Simulation summary

Formula, System, Functional, Remark, "log10 prefactor (s⁻¹, incl. ZPE term, 900 °C)"
As2Se3 (amorphous), "reaction As-Se + H2 → As-H + H-Se of one molecule with one As-Se bond, at one 2.42 Å bond picked as typical, with the attacked As bonded to 3 Se, and the leaving Se to 2 As at an angle of 91° to the bond", transition-state theory on r2SCAN+rVV10, not checked against measurements; a learned potential made the glass; the attacked bond doesn't fully break; no tunnelling or back reaction, 11.7